tetragonal PbTiO3 (P4mm), Br on O's site, on the 1b site with 1 Ti neighbours at a mean 1.76 Å by DD-RSH-CAM => distance from the Br atom to its nearest neighbour, Ti (charge +1) 2.48 Å, displacement of the Br atom from the lattice site (charge +1) 0.03 Å, distance from the Br atom to its nearest neighbour, Ti (charge 0) 2.46 Å, displacement of the Br atom from the lattice site (charge 0) 0.04 Å